Computed values

Q: What does r²SCAN+rVV10 give for TbZn (100) (Pm-3m) on LaRh2 (100) (Fd-3m)?
A: The work of separation W_sep is 3.44 J/m2, the closest atomic contact across the interface is 2.41 Å and the ΔΦ (TbZn relative to LaRh2) is 0.29 eV.

Task: estimate the r²SCAN+rVV10 with HSE06 band edges result for a V3Si (100) (Pm-3n)/SiC (100) (F-43m) Schottky contact (remark: this method failed a lab check: a barrier's change between two metals on one substrate).
Answer: φBn 0.16 eV and φBp 2.07 eV

Task: estimate the r2SCAN result for the Au3In/c-BN (110) metal-semiconductor junction.
Answer: interfacial energy γ 3.44 J/m2

Q: What does r²SCAN with HSE06 band edges give for the LaH2/InAs (001) metal-semiconductor junction (remark: this method failed its lab check)?
A: The φBn is -0.48 eV and the φBp is 0.73 eV.

Q: What does HSE06 + SOC give for the In0.625Ga0.375As0.875Sb0.125/In0.6875Al0.3125As0.4375Sb0.5625 heterojunction, pseudomorphic on GaSb(001)?
A: The conduction band offset ΔEc (positive if lower in In0.625Ga0.375As0.875Sb0.125) is 0.653 eV, the valence band offset ΔEv (positive if lower in In0.6875Al0.3125As0.4375Sb0.5625) is -0.137 eV, the computed Eg(In0.625Ga0.375As0.875Sb0.125) is 0.106 eV and the computed Eg(In0.6875Al0.3125As0.4375Sb0.5625) is 0.622 eV.

Task: estimate the r²SCAN+rVV10 result for Nb5Si3 (110) (I4/mcm) on ZrO2 (110) (Fm-3m) (remark: this method failed a lab check: work of separation).
Answer: work of separation W_sep 2.05 J/m2

Task: estimate the r²SCAN+rVV10 result for In2O3 (110) (bixbyite structure) covered by Co (0001).
Answer: interface spacing 1.53 Å

Q: What does r2SCAN give for the Na/Si (001) metal-semiconductor junction?
A: The interfacial energy γ is 0.35 J/m2.

Task: estimate the r2SCAN result for the CaGe/6H-SiC (000-1) metal-semiconductor junction.
Answer: interfacial energy γ 1.82 J/m2

Q: What does r²SCAN+rVV10 give for Ia-3 Lu2O3(100) on Fm-3m TbN(100)?
A: The work of separation W_sep is 1.34 J/m2, the closest atomic contact across the interface is 2.12 Å and the interface dipole Δ is -0.61 eV.

Q: What does HSE06 with r²SCAN's spin-orbit shift give for a MoSe2/ZrS2 van der Waals heterostructure?
A: The computed Eg(ZrS2) is 1.981 eV and the computed Eg(MoSe2) is 1.795 eV.

Q: What does a dielectric-dependent hybrid + SOC give for the AgNbO3/NaNbO3 heterojunction, pseudomorphic on NaNbO3(001) (remark: this method failed a lab check: barrier for electrons)?
A: The conduction band offset ΔEc (positive if lower in AgNbO3) is 0.323 eV.

Task: estimate the r2SCAN result for GexSi1−xO2 (x = 0.6) on top of InGaP2 (remark: a learned potential made the glass; this method failed its lab check).
Answer: dielectric film density 3.045 g/cm^3 and gate dielectric optical permittivity ε_opt 2.345

Task: estimate the r²SCAN+rVV10 with HSE06 band edges result for a Ta2N (0001) (P-31m)/InSe (0001) (R3m) Schottky contact (remark: this method failed a lab check: a barrier's change between two metals on one substrate).
Answer: φBn 0.62 eV and φBp 0.50 eV

Task: estimate the r²SCAN with HSE06 band edges result for the ScIn3/Si (001) metal-semiconductor junction (remark: this method failed its lab check).
Answer: φBn 0.14 eV and φBp 0.98 eV

Task: estimate the r²SCAN+rVV10 with HSE06 band edges result for a Te2O5 (10-1) (P21)/SiC2N4 (111) (Pn-3m) junction.
Answer: valence band offset ΔEv (positive if lower in SiC2N4) -1.10 eV and conduction band offset ΔEc (positive if lower in SiC2N4) -3.33 eV

Q: What does HSE06 + SOC give for the GaSb/Cd0.625Mg0.375Se0.8125Te0.1875 heterojunction, pseudomorphic on GaSb(110) (remark: this method failed a lab check: barrier for electrons)?
A: The conduction band offset ΔEc (positive if lower in GaSb) is -0.278 eV.

Task: estimate the r²SCAN+rVV10 with HSE06 band edges result for a Sb2Se3 (100) (Pnma)/Bi2Al4O9 (010) (Pbam) junction.
Answer: valence band offset ΔEv (positive if lower in Bi2Al4O9) 1.27 eV and conduction band offset ΔEc (positive if lower in Bi2Al4O9) -1.25 eV

Task: estimate the r²SCAN+rVV10 result for AlInAs2 (100) (P-4m2) [zincblende (110)] on Ge (110) (Fd-3m).
Answer: ideal work of separation 2.08 J/m2, minimum atom–atom separation across the interface 2.45 Å and interface dipole Δ -0.22 eV

Q: What does HSE06 with r²SCAN's spin-orbit shift give for Mo0.5W0.5Se2 on GaS?
A: The computed Eg(GaS) is 3.297 eV and the computed Eg(Mo0.5W0.5Se2) is 1.759 eV.

Q: What does r²SCAN+rVV10 give for ZrIr3 (100) (Pm-3m) on InGa3N4 (010) (Cm) [wurtzite (11-20)] (remark: this method failed a lab check: work of separation)?
A: The work of separation W_sep is 3.95 J/m2.

Q: What does r²SCAN+rVV10 with HSE06 band edges give for a LaYO3 (001) (Pnma)/ZrO2 (110) (Fm-3m) junction?
A: The valence band offset ΔEv (positive if lower in ZrO2) is -0.38 eV and the conduction band offset ΔEc (positive if lower in ZrO2) is 0.98 eV.

Task: estimate the r²SCAN+rVV10 result for YAg (111) (Pm-3m) on SmSI (0001) (R-3m) (remark: this method failed a lab check: work of separation).
Answer: work of separation W_sep 0.47 J/m2

Q: What does r²SCAN+rVV10 give for CdP2 (100) (Pna21) on AlInN2 (010) (Pmc21) [wurtzite (10-10)]?
A: The work of separation W_sep is 1.66 J/m2, the closest atomic contact across the interface is 2.20 Å and the interface dipole Δ is -0.33 eV.

Q: What does r²SCAN+rVV10 give for Sb2Te3 (0001) (R-3m) on HfZrO4 (001) (P21) [ferroelectric hafnia (100)]?
A: The work of separation W_sep is 0.34 J/m2, the closest atomic contact across the interface is 3.21 Å and the interface dipole Δ is -0.39 eV.

Q: What does r²SCAN+rVV10 give for PaAs2 (001) (P4/nmm) on AlInAs2 (100) (P-4m2) [zincblende (110)] (remark: this method failed a lab check: work of separation)?
A: The work of separation W_sep is 1.11 J/m2.

Q: What does r²SCAN+rVV10 give for Fm-3m NdSb(100) on P63/m LaBr3(11-20) (remark: this method failed a lab check: work of separation)?
A: The work of separation W_sep is 0.39 J/m2.

Task: estimate the r²SCAN+rVV10 result for TaTe4 (100) (P4/mcc) on RbCl (100) (Fm-3m).
Answer: closest atomic contact across the interface 3.61 Å and interface dipole Δ 0.29 eV

Task: estimate the r2SCAN result for largely disordered IrPb/Al2O3 (remark: a learned potential made the glass; this method failed its lab check).
Answer: eWF 4.094 eV

Q: What does HSE06 with r²SCAN's spin-orbit shift give for a MgPSe3/BiOI van der Waals heterostructure?
A: The computed Eg(BiOI) is 2.015 eV and the computed Eg(MgPSe3) is 3.039 eV.

Q: What does r²SCAN+rVV10 give for Ia-3 Y2O3(110) on R-3m CaCN2(01-12)?
A: The work of separation W_sep is 1.53 J/m2, the closest atomic contact across the interface is 2.32 Å and the interface dipole Δ is -1.00 eV.

Q: What does r²SCAN+rVV10 give for TiAl3 (112) (I4/mmm) on LiTaO3 (11-20) (R3c)?
A: The closest atomic contact across the interface is 1.81 Å and the interface dipole Δ is 0.33 eV.